Compound, Case, Method, Remark, ¹⁷O C_Q [MHz], EFG tensor asymmetry
a-InGaZnO4 model prepared by cooling at 270 K/ps, "O atom (bonded to 1 In and 2 Ga at 1.85 to 2.15 Å), undefected host, quenched structure no. 1", r²SCAN, such values missed their lab check; a learned potential made the glass, 6.42, 0.39